Computed values

Compound; Symmetry; System; Functional; Remark; Result
monoclinic N3 Sr2 Ta1; #15; (001) surface plane, 12.5-Å-thick slab; DFT-r2SCAN; -; E_surf 1.0 J m-2
Ta4NbCN4; P3m1; Sb substituting for Nb, 1 in 4; DFT-PBEsol; -; ΔE_sub 5.1 eV
rhombohedral ordered Cd0.5Zn0.5S0.75Se0.25; #160; (11-20) surface plane, 10.0-Å-thick slab; HISS; doubtful: it includes the strain energy of another functional's geometry; E_surf 0.4 J m-2
SrInN; -; (100) film, about 10 Å thick (on the ordered crystal's own axes); MS0; -; N(E) within ~0.2 eV of EF 0.237 states/eV per atom
monoclinic Ag6 Au2 Mn1; #12; (001) surface plane, 12.1-Å-thick slab; DFT-HSE06; -; calculated energy gap 0.0 eV
orthorhombic Au1 Bi1; #70; (010) surface plane, 9.1-Å-thick slab; DFT-r2SCAN; -; E_surf 0.5 J m-2
tetragonal Rh3 Si1; #140; aluminum substituting for silicon (Al_Si), 1/8 substitution; WC; -; N(E) within ~0.4 eV of EF 0.909 states/eV per atom
orthorhombic ordered YSc2.5Ga0.5N4; #21; neutral nitrogen vacancy defect (Vac_N) (next to 1 Ga, 4 Sc and 1 Y), supercell of 32 atoms; r2SCAN+D3(BJ); -; "calculated width of the largest electronic gap close to EF 0.422 eV; calculated E_gap (HOMO-LUMO) 0.000 eV"
Au1 Mg1 Sb1; -; thin (110)-oriented layer, thickness t ≈ 11 Å (ordered-cell indices), Sn substitution at the outermost Mg sites; DFT-PBEsol; doubtful; N(E) within ~0.2 eV of EF 0.279 states/eV per atom
tetragonal Mo1 Pd3; #139; -; rev-vdW-DF2; -; "N(E) within ~0.2 eV of EF 0.777 states/eV per atom; avg. Fermi velocity vF 3.727 10⁵ m/s"
orthorhombic Ag3 Pt5; #65; -; MACE-MPA-0 (machine-learned potential); -; compression modulus 160 GPa
tetragonal Al2 C1 S1; #115; germanium substituting for carbon (Ge_C), 1/8 substitution; DFT-r2SCAN; doubtful; ΔE_sub 1.4 eV
Ni3Se4O10Cl2; C2/m; neutral Ni vacancy (site 2 of 2), 38-atom cell; DFT-r2SCAN; not the ground state; "mean outward displacement of first-shell atoms from the defect site 0.188 Å; maximum change in position of a host atom 0.277 Å"
hexagonal Al3 Pt1 Sn2 Sr3; #189; -; MACE-MPA-0 (machine-learned potential); -; V/N 26 Å³ per atom
monoclinic C8 Ta5 V1 W2; #8; -; DFT-HSE06; -; N(E) within ~0.4 eV of EF 0.261 states/eV per atom
monoclinic Pt1 S2 Sn1 Te2; #6; neutral interstitial sulfur (S_i), supercell of 24 atoms; r2SCAN0+SOC; -; "calculated width of the largest electronic gap close to EF 1.258 eV; calculated E_gap (HOMO-LUMO) 1.258 eV"
tetragonal Rh1 Sn4; #125; (101) surface plane, 8.5-Å-thick slab; HSE12; -; calculated energy gap 0.0 eV
tetragonal Ag2 Al2 Ba1; #139; (100) surface plane, 8.9-Å-thick slab; DFT-PBEsol; -; N(E) within ~0.2 eV of EF 0.647 states/eV per atom
SrNiF4; Cmc21; (010) surface, 14.3 Å film; DFT (LDA); "not the ground state; doubtful: it includes the strain energy of another functional's geometry"; E_surf 0.6 J m-2
cubic Cr1 Ir1 Ti2; #225; -; MVS; -; "N(E) within ~0.4 eV of EF 0.613 states/eV per atom; spin polarization near the Fermi level -75.30 %; maximum spin magnetic moment on a single atom 1.920 μ_B"
monoclinic Cu2 Ge3 O8; #12; (110) surface plane, 9.7-Å-thick slab; PBEsol+U; not the ground state; net magnetic moment μ 0.2 μB per atom
tetragonal Ag2 Cu1 Sb1 Te4; #121; (100) surface plane, 15.5-Å-thick slab; DFT-PBEsol; -; E_surf 0.4 J m-2
monoclinic Al1 As1 Ga2 Sb2; #3; germanium substituting for antimony (Ge_Sb) (site 3 of 3), 1/8 substitution; DFT-r2SCAN; -; ΔE_sub 0.7 eV
YRh2Zn4; P42/mnm; (100) surface, 11.0 Å film; DFT-PBEsol; -; vacuum work function 4.2 eV